We ran TASK on interstitial carbon close to the interface of SiO$_2$ with the (1$\bar{1}$00) face of 4H-SiC (1.1 Å into the amorphous SiO2 from interface 1, bonded to 1 C + 1 O at charge +2, bonded to 1 O + 2 Si at charge -2) (remark: one site in one model; one charge is only metastable; includes a wider rearrangement of the stack; the defect moves or rebonds away from this site; the same calculation in HSE06 missed its lab check) and found that its defect level (-1/-2) above E$_V$ of 4H-SiC is 3.07 eV.